We ran r²SCAN on a neutral H interstitial in SrSi2 (R-3m) (24-atom cell) and found that its largest atomic shift in the host crystal is 0.189 Å.
We ran r²SCAN on the (100) surface of CaMnIrGe2 (I-4m2) (6.0 Å film) and found that its electronic DOS in a window of about ±0.2 eV centered on the Fermi energy is 0.418 states/eV per atom, its spin polarisation of the electronic states near the Fermi level is -4.46 % and its largest local magnetic moment (spin contribution) is 3.774 μ_B.